Simulation summary

We ran r2SCAN+rVV10 on the reaction Hf(NMe2)4 → Hf(NMe2)3* + NMe2* (dissociative adsorption) on clean InP(110) (surface supercell of 1.47 nm²) (remark: the saddle may be that of another motion) and found that its R(Hf-P) in the transition-state geometry, new bond is 2.57 Å, its R(N-In) in the transition-state geometry, new bond is 2.12 Å, its d(Hf–N) at the TS (bond cleaved) is 3.78 Å and its minimum possible magnitude of the imaginary frequency at the saddle point is 29 cm^-1.